DFT results

Within r2SCAN+rVV10, the In₄NiCa (110) surface in Cmcm (12.7 Å film) is found to have a surface energy of 1.06 J/m2. Within TM, Pd substituting for Sn in stannite Cu2CdSnS4 in I-42m (1 in 4) (remark: doubtful: it includes the strain energy of another functional's geometry) is found to have a substitution energy of 2.04 eV. ordered HfSe₀.₅S₁.₅ in Pm was studied in r2SCAN+D3(BJ), where its formation energy equals -1.80 eV/atom. Within DFT (LDA), the Cu₇Ag (110) surface in P4/mmm (9.2 Å film) is found to have a density of states within about 0.2 eV of the Fermi level of 0.265 states/eV per atom.